DFT results

1. ScFe4P2 in P42/mnm: HISS magnetic moment per atom 1.49 μ_B/atom
2. K2PbSeTe in P21/m: DFT-PBEsol (remark: without LO-TO splitting) ω_max(Γ) 188 cm-1
3. TiRuRhZn, (110) film, about 8 Å thick, with Ir for the outermost Rh: DFT-PBEsol near-Fermi-level density of states (DOS, window half-width ≈ 0.2 eV) 0.632 states/eV per atom
4. NbW2Mo in F-43m, (110) surface, 6.7 Å film: DFT (r2SCAN) E_vac − EF 4.73 eV
5. VMo3N4 in P-6m2: PET-OMAD-S (machine-learned potential) shear modulus (VRH average) 154.9 GPa, aggregate Young's modulus Y (VRH) 401.2 GPa, elastic stiffness coefficient c11 515.9 GPa, elastic stiffness coefficient c12 190.8 GPa, elastic stiffness coefficient c13 230.6 GPa, elastic stiffness coefficient c33 624.2 GPa
6. tolovkite (IrSbS), (001) surface plane, 9.0 Å film: TASK valence band maximum below the vacuum level 4.86 eV
7. SrNi2Sb2 in P4/nmm, (100) surface, 6.7 Å film: DFT (LDA) (remark: doubtful: it includes the strain energy of another functional's geometry) surface energy σ 1.13 J m⁻²
8. In2Ga2As3Sb in Pmm2, Ge_Ga (next to 4 As), 1 in 8: DFT (LDA) (remark: doubtful: the k-mesh, or the interpolation on it, may be too coarse) energy of substitution 0.90 eV